Calculated properties

r2SCAN+rVV10 predicts that rhombohedral Na4NpSb3Te8 (R-3m) has a modulus of the Np atomic spin moment with SO coupling of 3.68 Bohr magnetons.